DFT results

Formula; Symmetry; Theory; Remark; Energy of mixing ΔE_mix (reference states: NaTl3Br4 and NaK3Br4, both in space group Cmmm) [meV/atom]
orthorhombic sodium potassium thallium bromide (NaKTl2Br4); Cmmm; AM05; doubtful: it includes the strain energy of another functional's geometry; -4.578